Calculated properties

K4ZnSeS2 (P-1, #2), temperature: 300 | r2SCAN meta-GGA | lattice contribution to the thermal conductivity at 300 K, maximized over direction (Boltzmann equation, r2SCAN functional): 0.69 W m⁻¹ K⁻¹ | lattice contribution to the thermal conductivity at 300 K (directional average, single isotope per element, r2SCAN + BTE): 0.55 W m⁻¹ K⁻¹ | 4-phonon to total scattering rate ratio for heat-carrying modes (phonon BTE, r2SCAN, 300 K): 19.0 % | phonon mean free path at 50% cumulative lattice thermal conductivity at 300 K (BTE, r2SCAN): 6.5 nm | lattice thermal conductivity along the a axis at 300 K from the Boltzmann transport equation with r2SCAN: 0.69 W m⁻¹ K⁻¹ | κ_lat,b (300 K, BTE, r2SCAN): 0.52 W m⁻¹ K⁻¹
Ta9Ir8AuGa2Si7 (I-4m2, #119) | r2SCAN meta-GGA | ΔH_f: -0.73 eV per atom
MgTe8 (C2, #5) | r2SCAN+rVV10 | calculated density: 5.85 g/cm³ | signed distance to the hull of all other phases (positive above): 68 meV/atom | E_coh per atom: 2.60 eV per atom
K2ZnMo2O8 (P-4, #81), (0 0 1) facet | r2SCAN+rVV10 | valence band maximum below the vacuum level: 7.64 eV
Mg2MnAu3Sb3 (I-4m2, #119) | r2SCAN meta-GGA | maximum local magnetic moment: 4.37 μB | saturation magnetization: 0.00 T | absolute value of the spin polarization at E_F: 0.00 % | energy of the lowest non-ferromagnetic order relative to the ferromagnetic state: -23 meV per magnetic atom
Heusler Cu2HfAl (Fm-3m, #225) | DFT (PBEsol) | theoretical bandgap energy: 0.00 eV
ordered In0.25Ga0.75 (Pm-3m, #221) | r2SCAN+rVV10, from the Fermi surface | mean plasma frequency: 11.20 eV
ScZr2C3 (P-3m1, #164) | r2SCAN meta-GGA | ΔH_f: -0.66 eV per atom
YNi4In3O14 (R-3m, #166), (0001) facet, no spin | r2SCAN+U (remark: may be polar) | surface energy: 1.47 J m-2
SrZrN2 (R-3m, #166), (10-14) facet | r2SCAN meta-GGA | surface energy: 0.78 J m-2
TmHO (P2_1/c, #14) | Boltzmann equation in r2SCAN | r2SCAN BTE coherent share of κ_lat at 300 K: 1.09 % | anisotropy factor κ_lat(max)/κ_lat(min) at T = 300 K from the BTE with the r2SCAN meta-GGA: 2.09 | smallest principal value of the lattice thermal conductivity tensor at 300 K calculated with the r²SCAN functional: 14.1 W m⁻¹ K⁻¹ | average frequency-normalised phonon linewidth at 300 K (Boltzmann transport, r2SCAN): 1.06 % | average lattice thermal conductivity at 300 K from the Boltzmann transport equation with r2SCAN: 22.89 W m⁻¹ K⁻¹
NaPd3H4 (Pbam, #55) | r2SCAN meta-GGA | ΔH_f: -0.17 eV per atom
ZnPt3O4 (P-43n, #218), (1 0 0) facet, another cut | r2SCAN meta-GGA | surface energy: 1.16 J m-2
Ruddlesden-Popper Ba2SnO4 | r2SCAN meta-GGA | shear modulus of elasticity: 56 GPa | modulus of elasticity: 143 GPa
rhombohedral LaWN3 | r2SCANh | magnetic moment per atom: 0.00 μB per atom
CuBS2 (Pca21), wavelength: 355, thickness: 2000, diameter: 80, bias: 5, gap: HSE06, bands: semilocal | a photodiode's simulation (drift-diffusion, with HSE06's gap and AMSET on r2SCAN's bands) | bandwidth (BW) as a photodiode: 9.78 GHz | photodiode quantum efficiency (QE) at 355 nm: 21 % | bandwidth-efficiency product: 2.06 GHz | saturation current density J_sat: 1125.9 A/cm²
Sr2BiScO6 (P21/c) | r2SCAN's harmonic phonons, and in part a learned potential's expansion of a structure that it relaxed and DFT didn't | zero-point renormalisation (ZPR) of the bandgap using r2SCAN phonons: -622 meV | vibrational correction to the static bandgap at 300 K from r2SCAN lattice dynamics: -775 meV | temperature coefficient of the band gap near 300 K: -0.952 meV/K
Fe7GaAl4 (P-3m1, #164) | r2SCAN meta-GGA | ΔH_f: -0.17 eV per atom
Ag6Cd3Sb4Se9S3 (R3) | HSE06 hybrid DFT | theoretical lowest direct bandgap: 1.48 eV | bandgap calculated with spin–orbit coupling (SOC): 1.43 eV
GeOsSe (Pmn21) | r2SCAN+rVV10 | bulk modulus B_0: 159 GPa
Ba2PdO3 (Immm) | r2SCAN+rVV10 | calculated density: 6.88 g/cm³ | signed distance to the hull of all other phases (positive above): -67 meV/atom | E_coh per atom: 5.16 eV per atom
Er3Si5 (P-62m) | r2SCAN+rVV10 | shear modulus of elasticity: 74 GPa | modulus of elasticity: 175 GPa
ordered FeGa0.25Al0.75 (Pmmm, #47) | r2SCAN meta-GGA | shear modulus of elasticity: 80 GPa | modulus of elasticity: 202 GPa
Sn3IrF3 (R-3c, #167) | r2SCAN meta-GGA | theoretical bandgap energy: 1.15 eV